Calculated properties

HSE06 run on Ca1 O4 Y1 (Cm), (010) surface plane, 5.6-Å-thick slab (remark: doubtful: it includes the strain energy of another functional's geometry) finished: surface energy γ = 0.8 J m⁻²
PBEsol run on Al1 Ba1 Ge1 Zn2 (I4mm), (100) surface plane, 11.1-Å-thick slab finished: surface energy γ = 0.9 J m⁻²
HISS run on Ga2 Ge1 O5 (Cmcm), (010) surface plane, 9.8-Å-thick slab (remark: doubtful: it includes the strain energy of another functional's geometry) finished: surface energy γ = 1.2 J m⁻²
HSEsol run on Ti4IrAu (P4/mmm), (110) surface, 8.6 Å film (remark: doubtful: it includes the strain energy of another functional's geometry) finished: surface energy γ = 2.4 J m⁻²
r2SCAN+rVV10 run on Ge1 Ni3 Si1 (P-6m2), (11-20) surface plane, 5.7-Å-thick slab finished: surface energy γ = 2.0 J m⁻²
r2SCAN+D3(BJ)-ATM+SOC run on HfPdAgAl (F-43m), (110) surface, 13.6 Å film (remark: doubtful: it includes the strain energy of another functional's geometry) finished: surface energy γ = 1.7 J m⁻²
HSE06 run on Ag1 Cu2 Zn3 (P4/mmm), (110) surface plane, 8.0-Å-thick slab (remark: doubtful: it includes the strain energy of another functional's geometry) finished: surface energy γ = 1.2 J m⁻²
r2SCAN+D3(BJ) run on O2 Sn1 (Pnma), (001) surface plane, 11.3-Å-thick slab finished: surface energy γ = 1.0 J m⁻²
PBEsol run on LaTaGe (P4/nmm), (100) surface, 8.1 Å film finished: surface energy γ = 1.6 J m⁻²
r2SCAN+rVV10 run on ScIn3GaN5 (R3m), (11-20) surface, 5.2 Å film finished: surface energy γ = 1.8 J m⁻²
optB88-vdW run on Pd1 Pt4 Ru1 (P4/mmm), (110) surface plane, 3.9-Å-thick slab (remark: doubtful: it includes the strain energy of another functional's geometry) finished: surface energy γ = 2.2 J m⁻²
r²SCAN run on O4 Pb1 Zr1 (I4_1md), (110) surface plane, 7.4-Å-thick slab finished: surface energy γ = 1.2 J m⁻²